When GeMn5 (Cmmm) is calculated with r2SCAN + spin-orbit coupling, the magnetic anisotropy constant is 0.077 MJ/m³ and the magnetic anisotropy energy is 0.0081 meV per magnetic atom.

We ran r2SCAN + spin-orbit coupling on Fe2Pd3Cu (P4/mmm) and found that its magnetic anisotropy constant is -0.025 MJ/m³ and its magnetic anisotropy energy is -0.0064 meV per magnetic atom.

We ran r2SCAN + spin-orbit coupling on InMgMnS4 (Imma) and found that its magnetic anisotropy constant is 0.057 MJ/m³, its magnetic anisotropy energy is 0.052 meV per magnetic atom and its magnetic anisotropy field is 0.45 T.

When AgCa3Ni8 (R3m) is calculated with r2SCAN + spin-orbit coupling, the magnetic anisotropy constant is 0.088 MJ/m³ and the magnetic anisotropy energy is 0.012 meV per magnetic atom.

We ran r2SCAN + spin-orbit coupling on AgPt2V (P4/mmm) and found that its magnetic anisotropy constant is 1.83 MJ/m³ and its magnetic anisotropy energy is 0.70 meV per magnetic atom.

When C2Cr6N (P-31m) is calculated with r2SCAN + spin-orbit coupling, the magnetic anisotropy constant is 0.16 MJ/m³ and the magnetic anisotropy energy is 0.016 meV per magnetic atom.

When Fe9Nb2Zr (R-3m) is calculated with r2SCAN + spin-orbit coupling, the magnetic anisotropy constant is 0.24 MJ/m³, the magnetic anisotropy energy is 0.027 meV per magnetic atom, the magnetic anisotropy field is 0.46 T, the magnetic hardness parameter is 0.41 and the bound on the energy product is 315 kJ/m³.

When LaCo6Sn4 (P-6m2) is calculated with r2SCAN + spin-orbit coupling, the magnetic anisotropy constant is 0.45 MJ/m³, the magnetic anisotropy energy is 0.091 meV per magnetic atom, the magnetic anisotropy field is 2.1 T, the magnetic hardness parameter is 1.39 and the bound on the energy product is 58 kJ/m³.

When CCo2MgMn (P4/mmm) is calculated with r2SCAN + spin-orbit coupling, the magnetic anisotropy constant is -1.15 MJ/m³ and the magnetic anisotropy energy is -0.14 meV per magnetic atom.

We ran r2SCAN + spin-orbit coupling on Fe8Al2Si (C2/m) and found that its magnetic anisotropy constant is 0.26 MJ/m³, its magnetic anisotropy energy is 0.026 meV per magnetic atom, its magnetic anisotropy field is 0.37 T, its magnetic hardness parameter is 0.33 and its bound on the energy product is 402 kJ/m³.

When Fe2Pd8Ti (C2/m) is calculated with r2SCAN + spin-orbit coupling, the magnetic anisotropy constant is 0.12 MJ/m³, the magnetic anisotropy energy is 0.058 meV per magnetic atom, the magnetic anisotropy field is 0.55 T, the magnetic hardness parameter is 0.71 and the bound on the energy product is 57 kJ/m³.

When Fe5Ti4Zr (P4/mmm) is calculated with r2SCAN + spin-orbit coupling, the magnetic anisotropy constant is 0.12 MJ/m³.